DFT results

According to r2SCAN+U, VOF (P4_12_12) has a formation enthalpy of -2.84 eV per atom.

At the r2SCAN+rVV10 level, Sc5Sb3Te12 (C2/m) (spin-unpolarized) shows a formation enthalpy of -0.92 eV per atom.

At the r²SCAN level, ZrGe2N4 (Pnma) shows a formation enthalpy of -0.68 eV per atom.

At the r²SCAN level, W2FeSn (P2/m) shows a formation enthalpy of 0.07 eV per atom.

According to r²SCAN, Pd3Ge2O5 (P2/c) has a formation enthalpy of -1.13 eV per atom.

According to r2SCAN+rVV10, ordered Hg0.4Cd0.6Se (I-4m2) has a formation enthalpy of -0.53 eV per atom.

According to r²SCAN, AlCoMn2 (F-43m) has a formation enthalpy of -0.29 eV per atom.

At the r²SCAN level, HgBaRbSb (F-43m) shows a formation enthalpy of -0.78 eV per atom.

According to r²SCAN, Al6Fe4MnCd4S20 (C2) has a formation enthalpy of -0.94 eV per atom.

According to r2SCAN+rVV10, CNCl (Pmmn) has a formation enthalpy of 0.31 eV per atom.

According to r2SCAN+rVV10, TiVO7N (P2_1/m) has a formation enthalpy of -1.94 eV per atom.

According to r2SCAN+rVV10, RhPtInSb (Pmma) has a formation enthalpy of -0.54 eV per atom.

At the r2SCAN+rVV10 level, MoMg2Se3 (P1) shows a formation enthalpy of -1.15 eV per atom.

According to r²SCAN, MgZr2NbO3N3 (R3) has a formation enthalpy of -2.32 eV per atom.

At the r2SCAN+rVV10 level, ordered GeSe0.8S0.2 (R-3m) shows a formation enthalpy of -0.24 eV per atom.

According to r2SCAN+rVV10, ZrNa2I6 (P-31m) has a formation enthalpy of -1.20 eV per atom.